{"formula": "RuIr5", "sg": "Cmmm", "xc": "OFR2", "density of states within about 0.2 eV of the Fermi level [states/eV per atom]": 0.877}
{"formula": "TiSn3S6Te2", "sg": "P3m1", "case": "[11-20] axis strained uniaxially by -1.5%", "xc": "r2SCAN+D3(BJ)", "lowest optical phonon at the zone centre (negative if imaginary) [cm⁻¹]": 15.47}
{"formula": "Cs2K2AgAuSb2", "sg": "P-1", "xc": "HLE16", "hole mass (harmonic mean over directions) [m_e]": 3.547}
{"formula": "CdSnSiO5", "sg": "C2/c", "xc": "HSE06+BSE", "refractive index at 589 nm with excitons": 1.882}